Simulation summary

According to r2SCAN, Cu₂IrNiSc₄ [R3̄m] has a mean Bader basin volume (Sc) of 10.8 Å³, a mean Bader basin volume (Ni) of 22.2 Å³, a mean Bader basin volume (Ir) of 28.0 Å³ and a mean Bader basin volume (Cu) of 19.3 Å³. At the r2SCAN level, NiMn₃ [Pmmn] shows a mean Bader basin volume (Mn) of 12.6 Å³ and a mean Bader basin volume (Ni) of 14.5 Å³. At the r2SCAN+U+rVV10 level, GaVI4 [P2/m] shows a mean Bader basin volume (Ga) of 17.2 Å³, a mean Bader basin volume (V) of 13.1 Å³ and a mean Bader basin volume (I) of 42.4 Å³. At the r2SCAN+U level, CsNpBr4 [Cmcm] shows a mean Bader basin volume (Cs) of 41.1 Å³, a mean Bader basin volume (Np) of 22.3 Å³ and a mean Bader basin volume (Br) of 43.6 Å³. At the r2SCAN+rVV10 level, PdC10N2H10Cl6 [P-1] shows a mean Bader basin volume (N) of 13.6 Å³, a mean Bader basin volume (H) of 5.1 Å³, a mean Bader basin volume (Pd) of 18.1 Å³, a mean Bader basin volume (C) of 9.7 Å³ and a mean Bader basin volume (Cl) of 31.1 Å³. At the r2SCAN level, YZr2Ni [P4mm] shows a mean Bader basin volume (Y) of 19.2 Å³, a mean Bader basin volume (Zr) of 23.2 Å³ and a mean Bader basin volume (Ni) of 21.6 Å³. According to r2SCAN+rVV10, In(NH3)2F3 [C2/m] has a mean Bader basin volume (In) of 11.7 Å³, a mean Bader basin volume (N) of 15.4 Å³, a mean Bader basin volume (H) of 3.1 Å³ and a mean Bader basin volume (F) of 16.4 Å³. At the r2SCAN+rVV10 level, RbPH [P1] shows a mean Bader basin volume (Rb) of 30.1 Å³, a mean Bader basin volume (P) of 34.9 Å³ and a mean Bader basin volume (H) of 11.4 Å³. At the r2SCAN level, CuPd₆Co₂ [Fmmm] shows a mean Bader basin volume (Co) of 10.7 Å³, a mean Bader basin volume (Pd) of 15.5 Å³ and a mean Bader basin volume (Cu) of 10.9 Å³. At the r2SCAN+rVV10 level, InMgYTe₃ [Cmcm] shows a mean Bader basin volume (Y) of 16.6 Å³, a mean Bader basin volume (Mg) of 6.9 Å³, a mean Bader basin volume (In) of 30.5 Å³ and a mean Bader basin volume (Te) of 46.6 Å³. According to r2SCAN+rVV10, Ba3Mg2P4 [C2/m] has a mean Bader basin volume (Ba) of 27.5 Å³, a mean Bader basin volume (Mg) of 6.9 Å³ and a mean Bader basin volume (P) of 37.1 Å³. At the r2SCAN level, Zr2Rh12P7 [P-3] shows a mean Bader basin volume (Zr) of 13.4 Å³, a mean Bader basin volume (Rh) of 15.0 Å³ and a mean Bader basin volume (P) of 12.8 Å³. According to r2SCAN+U, Fe₂GdBa₃O₉ [P3m1] has a mean Bader basin volume (Ba) of 22.7 Å³, a mean Bader basin volume (Gd) of 13.4 Å³, a mean Bader basin volume (Fe) of 6.6 Å³ and a mean Bader basin volume (O) of 13.2 Å³. At the r2SCAN level, In₃Nb₄Ta₂C₃ [C2/c] shows a mean Bader basin volume (Ta) of 14.7 Å³, a mean Bader basin volume (Nb) of 14.3 Å³, a mean Bader basin volume (In) of 22.7 Å³ and a mean Bader basin volume (C) of 11.3 Å³. According to r2SCAN, CaPt3As [I4mm] has a mean Bader basin volume (Ca) of 12.8 Å³, a mean Bader basin volume (Pt) of 21.0 Å³ and a mean Bader basin volume (As) of 16.1 Å³. At the r2SCAN+rVV10 level, Rb₅SI₂Br [Cmcm] shows a mean Bader basin volume (Rb) of 30.9 Å³, a mean Bader basin volume (S) of 46.9 Å³, a mean Bader basin volume (I) of 63.5 Å³ and a mean Bader basin volume (Br) of 48.4 Å³. At the r2SCAN+rVV10 level, BeRb₂SiTe₄ [Fddd] shows a mean Bader basin volume (Rb) of 31.4 Å³, a mean Bader basin volume (Be) of 3.1 Å³, a mean Bader basin volume (Si) of 15.0 Å³ and a mean Bader basin volume (Te) of 51.5 Å³. According to r2SCAN, Ga₁₃Ta₅ [Cmmm] has a mean Bader basin volume (Ta) of 16.1 Å³ and a mean Bader basin volume (Ga) of 15.6 Å³. At the r2SCAN level, Zn₄RbP₃ [P4/mmm] shows a mean Bader basin volume (Rb) of 27.8 Å³, a mean Bader basin volume (Zn) of 13.7 Å³ and a mean Bader basin volume (P) of 27.4 Å³. According to r2SCAN, Zn₃Ti₄Y₂N₃ [C2/c] has a mean Bader basin volume (Y) of 14.8 Å³, a mean Bader basin volume (Ti) of 10.4 Å³, a mean Bader basin volume (Zn) of 21.3 Å³ and a mean Bader basin volume (N) of 12.5 Å³. At the r2SCAN+U+rVV10 level, hohmannite (Fe2O(SO4)2·8H2O) [P-1] shows a mean Bader basin volume (Fe) of 7.6 Å³, a mean Bader basin volume (H) of 1.8 Å³, a mean Bader basin volume (S) of 3.5 Å³ and a mean Bader basin volume (O) of 16.2 Å³. According to r2SCAN, Zr₃O₃N₂ [Cm] has a mean Bader basin volume (Zr) of 11.0 Å³, a mean Bader basin volume (O) of 15.9 Å³ and a mean Bader basin volume (N) of 17.0 Å³. According to r2SCAN, Ni5Zn [Pmmn] has a mean Bader basin volume (Ni) of 10.9 Å³ and a mean Bader basin volume (Zn) of 10.4 Å³. According to r2SCAN, TaSr₃O₆ [C2/m] has a mean Bader basin volume (Sr) of 17.2 Å³, a mean Bader basin volume (Ta) of 8.9 Å³ and a mean Bader basin volume (O) of 15.7 Å³. At the r2SCAN+U level, Al₄Mn₁₃Sb₂Si₂O₂₈ [C2/m] shows a mean Bader basin volume (Mn) of 10.7 Å³, a mean Bader basin volume (Al) of 3.5 Å³, a mean Bader basin volume (Sb) of 9.0 Å³, a mean Bader basin volume (Si) of 2.8 Å³ and a mean Bader basin volume (O) of 14.1 Å³. At the r2SCAN level, CoKC₄O₄ [C2/c] shows a mean Bader basin volume (K) of 21.5 Å³, a mean Bader basin volume (Co) of 13.4 Å³, a mean Bader basin volume (C) of 12.9 Å³ and a mean Bader basin volume (O) of 19.7 Å³. At the r2SCAN level, ReSrON₂ [P1] shows a mean Bader basin volume (Sr) of 15.2 Å³, a mean Bader basin volume (Re) of 10.0 Å³, a mean Bader basin volume (O) of 12.0 Å³ and a mean Bader basin volume (N) of 12.1 Å³. According to r2SCAN+rVV10, Bi₅MnNd₃ [P6₃/mcm] has a mean Bader basin volume (Nd) of 22.1 Å³, a mean Bader basin volume (Mn) of 15.0 Å³ and a mean Bader basin volume (Bi) of 35.3 Å³. According to r2SCAN, Cu₆Pt₂Pd [R3̄m] has a mean Bader basin volume (Pd) of 15.4 Å³, a mean Bader basin volume (Pt) of 17.7 Å³ and a mean Bader basin volume (Cu) of 10.9 Å³. According to r2SCAN+rVV10, Bi₂PtPdSr [P2₁/m] has a mean Bader basin volume (Sr) of 20.2 Å³, a mean Bader basin volume (Pd) of 24.4 Å³, a mean Bader basin volume (Pt) of 25.5 Å³ and a mean Bader basin volume (Bi) of 27.8 Å³. At the r2SCAN level, ZnCsP₃O₉ [R3] shows a mean Bader basin volume (Cs) of 34.7 Å³, a mean Bader basin volume (Zn) of 8.5 Å³, a mean Bader basin volume (P) of 3.0 Å³ and a mean Bader basin volume (O) of 16.6 Å³. At the r2SCAN+rVV10 level, Li6CdI8 [Fm-3m] shows a mean Bader basin volume (Li) of 4.2 Å³, a mean Bader basin volume (Cd) of 18.3 Å³ and a mean Bader basin volume (I) of 48.0 Å³.